{"formula": "Hf-site In near the a-HfO₂/a-InGa₃Zn₂O₈ interface", "case": "at a depth of 1.5 Å in amorphous HfO₂ from interface 1, 5-fold coordinated by O", "xc": "TASK", "remark": "one site in one model; shallow levels aren't counted", "q(E_F = E_VBM), a-InGa₃Zn₂O₈ [e]": 0.00, "stable charge q with the Fermi energy at the amorphous InGa₃Zn₂O₈ conduction-band edge [e]": -1}